Calculated properties

* the aqueous cleavage of the Hf-O bond of HfF3-OHf(OH)3 (a cluster model of HfO2) by HF with H3O⁺, 3 further explicit waters, etchant at 1 mol/L, its parts already together, a path on which the metal first binds the new group: ωB97M-V/SMD//B3LYP-D4 (remark: this method missed its lab check; the metal has fewer neighbors than in many solids, so may react far more easily than its film; the metal may hold too few waters; ωB97M-V's barriers on metals are below measured ones; forms with a further bridge, which can be much lower, were left out) gas-phase electronic component of the free-energy barrier at 25 °C 103.8 kJ/mol, implicit-solvent correction to the activation free energy at 25 °C -56.3 kJ/mol, ZPE contribution to ΔG‡ at 25 °C -2.7 kJ/mol, thermal enthalpy contribution to ΔG‡ at 25 °C 0.3 kJ/mol, entropic barrier −TΔS‡ at 25 °C -0.8 kJ/mol
* Al–O bond cleavage by HCl in the aluminum silicate cluster model Al(OH)2(H2O)-OSi(OH)3 in aqueous solution, 3 further explicit waters, etchant at 1 mol/L, its parts already together, a path on which the metal first binds the new group: ωB97M-V/SMD//B3LYP-D4 (remark: this method missed its lab check; the metal has fewer neighbors than in many solids, so may react far more easily than its film; the metal may hold too few waters; ωB97M-V's barriers on metals are below measured ones; forms with a further bridge, which can be much lower, were left out) gas-phase electronic component of the free-energy barrier at 25 °C 4.6 kJ/mol, implicit-solvent correction to the activation free energy at 25 °C 50.4 kJ/mol, ZPE contribution to ΔG‡ at 25 °C 0.4 kJ/mol, entropic barrier −TΔS‡ at 25 °C 9.9 kJ/mol
* cleavage by F⁻ ion in water of the Si-O bond linking Si(CH2Cl)(CH3)2 and OSiH3 in a cluster model of a silylated oxide or low-k film, 3 further explicit waters, etchant at 1 mol/L, associative path: ωB97M-V/SMD//B3LYP-D4 (remark: this method missed its lab check) gas-phase electronic component of the free-energy barrier at 25 °C -81.2 kJ/mol, implicit-solvent correction to the activation free energy at 25 °C 86.1 kJ/mol, ZPE contribution to ΔG‡ at 25 °C 13.6 kJ/mol, thermal enthalpy contribution to ΔG‡ at 25 °C -4.6 kJ/mol, entropic barrier −TΔS‡ at 25 °C 66.7 kJ/mol
* Si-N hydrolysis reaction, assisted by H2PO4⁻, in aqueous etching of silicon nitride (modeled as a Si(NHSiH3)3-NH2 cluster), 3 further explicit waters, etchant at 1 mol/L, associative path: ωB97M-V/SMD//B3LYP-D4 (remark: this method missed its lab check; another of the molecules may react from a side branch more easily; ωB97M-V's Si-N barriers are far below those from measured etch rates) gas-phase electronic component of the free-energy barrier at 25 °C -53.7 kJ/mol, implicit-solvent correction to the activation free energy at 25 °C 33.1 kJ/mol, ZPE contribution to ΔG‡ at 25 °C 8.1 kJ/mol, entropic barrier −TΔS‡ at 25 °C 63.1 kJ/mol
* Ge–Si oxidation by H2O2(aq) in SiGe modeled as the Ge(SiH3)(OH)2-SiH3 cluster, no further explicit waters, etchant at 1 mol/L, multistep oxidation: ωB97M-V/SMD//B3LYP-D4 (remark: this method missed its lab check; ωB97M-V's barriers for Ge and SiGe are far above those from measured etch rates) gas-phase electronic component of the free-energy barrier at 25 °C 52.2 kJ/mol, implicit-solvent correction to the activation free energy at 25 °C 9.8 kJ/mol, ZPE contribution to ΔG‡ at 25 °C 4.5 kJ/mol, thermal enthalpy contribution to ΔG‡ at 25 °C -2.1 kJ/mol, entropic barrier −TΔS‡ at 25 °C 45.8 kJ/mol
* Si(OH)3–OSi(OH)2F + H2O (aqueous Si–O cleavage assisted by H3PO4, SiO2 cluster model), 3 further explicit waters, etchant at 1 mol/L, associative path: ωB97M-V/SMD//B3LYP-D4 (remark: this method missed its lab check) gas-phase electronic component of the free-energy barrier at 25 °C -46.0 kJ/mol, implicit-solvent correction to the activation free energy at 25 °C 46.8 kJ/mol, ZPE contribution to ΔG‡ at 25 °C 2.2 kJ/mol, thermal enthalpy contribution to ΔG‡ at 25 °C -5.7 kJ/mol, entropic barrier −TΔS‡ at 25 °C 69.6 kJ/mol
* SiON wet-etch step in which H2PO4⁻ cleaves the Si-O bond of the model cluster Si(NH2)(OH)2-OSiH3 in water, 3 further explicit waters, etchant at 1 mol/L, associative path: ωB97M-V/SMD//B3LYP-D4 (remark: this method missed its lab check; probably overstates the barrier, as another protonated group would leave first) gas-phase electronic component of the free-energy barrier at 25 °C 105.4 kJ/mol, implicit-solvent correction to the activation free energy at 25 °C -30.2 kJ/mol, ZPE contribution to ΔG‡ at 25 °C -4.9 kJ/mol, thermal enthalpy contribution to ΔG‡ at 25 °C -2.1 kJ/mol, entropic barrier −TΔS‡ at 25 °C 6.2 kJ/mol
* aqueous cleavage of the Ge-Ge bond of Ge(OGeH3)(GeH3)2-GeH3 (a cluster model of germanium under its native oxide) by F⁻, 3 further explicit waters, etchant at 1 mol/L, direct path with no adduct: ωB97M-V/SMD//B3LYP-D4 (remark: this method missed its lab check; ωB97M-V's barriers for Ge and SiGe are far above those from measured etch rates) gas-phase electronic component of the free-energy barrier at 25 °C -20.0 kJ/mol, implicit-solvent correction to the activation free energy at 25 °C 92.0 kJ/mol, ZPE contribution to ΔG‡ at 25 °C -3.4 kJ/mol, thermal enthalpy contribution to ΔG‡ at 25 °C -4.5 kJ/mol, entropic barrier −TΔS‡ at 25 °C 69.7 kJ/mol
* hydrolytic cleavage of the aluminum–oxygen bond of the Al2O3 model compound AlF2(H2O)-OAl(OH)2(H2O) by H3O⁺ in aqueous acid, 3 further explicit waters, etchant at 1 mol/L, hydrolysis: ωB97M-V/SMD//B3LYP-D4 (remark: this method missed its lab check; the metal has fewer neighbors than in many solids, so may react far more easily than its film; the metal may hold too few waters; ωB97M-V's barriers on metals are below measured ones; forms with a further bridge, which can be much lower, were left out) gas-phase electronic component of the free-energy barrier at 25 °C 188.4 kJ/mol, implicit-solvent correction to the activation free energy at 25 °C -140.3 kJ/mol, ZPE contribution to ΔG‡ at 25 °C -5.4 kJ/mol, thermal enthalpy contribution to ΔG‡ at 25 °C -1.1 kJ/mol, entropic barrier −TΔS‡ at 25 °C 0.5 kJ/mol
* Ge–O bond cleavage in Ge(OH)3-OGe(OH)3 (a cluster model of GeO2) by HF2⁻ in aqueous solution, 3 further explicit waters, etchant at 1 mol/L, associative path: ωB97M-V/SMD//B3LYP-D4 (remark: this method missed its lab check) gas-phase electronic component of the free-energy barrier at 25 °C 13.9 kJ/mol, implicit-solvent correction to the activation free energy at 25 °C 3.1 kJ/mol, ZPE contribution to ΔG‡ at 25 °C 2.7 kJ/mol, thermal enthalpy contribution to ΔG‡ at 25 °C -2.7 kJ/mol, entropic barrier −TΔS‡ at 25 °C 5.0 kJ/mol
* the aqueous cleavage of the Si-O bond of Si(CH3)(OH)2-OSiH3 (a cluster model of a low-k organosilicate) by acid hydrolysis with H3O⁺, 2 further explicit waters, etchant at 1 mol/L, associative path: ωB97M-V/SMD//B3LYP-D4 (remark: this method missed its lab check; probably too high, as the hydronium must stay beside the bond) gas-phase electronic component of the free-energy barrier at 25 °C -37.9 kJ/mol, implicit-solvent correction to the activation free energy at 25 °C 66.0 kJ/mol, ZPE contribution to ΔG‡ at 25 °C 6.3 kJ/mol, thermal enthalpy contribution to ΔG‡ at 25 °C -2.4 kJ/mol, entropic barrier −TΔS‡ at 25 °C 54.8 kJ/mol
* oxidation by aqueous H2O2 plus HF of the Si-Si back bond of SiHF-Si on an edge of an H-capped Si10 cluster ((100) model), 3 further explicit waters, etchant at 1 mol/L, its parts already together, multistep oxidation: ωB97M-V/SMD//B3LYP-D4 (remark: this method missed its lab check) gas-phase electronic component of the free-energy barrier at 25 °C 22.0 kJ/mol, implicit-solvent correction to the activation free energy at 25 °C -5.6 kJ/mol, ZPE contribution to ΔG‡ at 25 °C -2.6 kJ/mol, thermal enthalpy contribution to ΔG‡ at 25 °C 0.5 kJ/mol, entropic barrier −TΔS‡ at 25 °C 55.4 kJ/mol